DFT results

Within r2SCAN, tetragonal B2PAs (No. 115) (uniaxially strained by -1.2% along [100]) is found to have a volume of 12.5 Å³ per atom.
rhombohedral SrYB2O6 (No. 148) was studied in rMS-RPBEl, where its calculated band gap equals 0.00 eV.